Computed values

compound  case  method  remark  result
the reaction Ni(dmap)2* → Ni(CH3N(CH3)CH2C(CH3)O)(dmap)* + H* on Ni/Si-terminated NiSi(111) precovered with 2.6 N(CH3)2 per nm²  1.54 nm² cell, dmap: 1-dimethylamino-2-propoxide  rev-vdW-DF2  this method missed its lab check on clean surfaces' barriers; the layer rearranges into a higher form than its reference, and a lower one may exist; a lower path, on which other bonds change too, may exist; any barrier to entering the layer is left out  transition-state energy relative to the gas-phase reactant -0.42 eV
single iron adatom at the B-type step edge, with its triangular microfacet, on platinum (111)  -  RPBE  -  E(step foot) − E(terrace) -0.602 eV